Computed values

With RPBE ΔSCF on r2SCAN+rVV10 geometries, we obtain for a surface Ni atom (bonded to 5 Si, and to Si of the adsorbate; level with the adsorbate-free surface's top heavy atom) beside reacted Si2H6 (split into H4Si2 (on Ni) and 2 × H (on Si)) on bare NiSi(010), in the setting Pnma, whose b is the shortest axis (coverage 0.89 per nm²) (remark: its lab check passed, but had no case like this; the thin slab distorts; the surface is metastable, as it has a lower form; other products may be lower) a core-level Ni 2p3/2 binding-energy shift (relative to the substrate's own line) of -0.40 eV.